First-principles data

hybrid DFT (HSE06) predicts that Sr₂Be₂O₃Te (P-6) has a calculated band gap in the presence of spin-orbit coupling of 3.23 eV and an E_hull (compound itself excluded from the hull) of 23 meV per atom.
HSEsol gives LiBa₂₄Sb₆I₂₉ (P1) a calculated band gap in the presence of spin-orbit coupling of 0.51 eV, a density ρ of 4.33 g cm⁻³ and an E_hull (compound itself excluded from the hull) of 40 meV per atom.
HSEsol gives AgHg₂Nb₃O₁₀ (P3m1) a calculated band gap in the presence of spin-orbit coupling of 1.55 eV and a density ρ of 7.49 g cm⁻³.
r2SCANh predicts that In7Ga24SbP32 (P-43m) has a calculated band gap in the presence of spin-orbit coupling of 0.62 eV, a density ρ of 4.31 g cm⁻³ and an E_hull (compound itself excluded from the hull) of 61 meV per atom.
hybrid DFT (HSE06) predicts that LiZn2Ta2F15 (P2/c) has a calculated band gap in the presence of spin-orbit coupling of 6.55 eV.
r2SCANh gives La₈Ga₁₆O₃₅S (Cm) a calculated band gap in the presence of spin-orbit coupling of 3.99 eV, a density ρ of 5.89 g cm⁻³ and an E_hull (compound itself excluded from the hull) of 104 meV per atom.
r2SCANh gives Mg₇Be₈InS₁₆ (P-4) a calculated band gap in the presence of spin-orbit coupling of 1.31 eV, a density ρ of 2.45 g cm⁻³ and an E_hull (compound itself excluded from the hull) of 101 meV per atom.
r2SCANh gives Y₄Ta₁₂O₃₅S (Cm) a calculated band gap in the presence of spin-orbit coupling of 2.88 eV, a density ρ of 8.00 g cm⁻³ and an E_hull (compound itself excluded from the hull) of 26 meV per atom.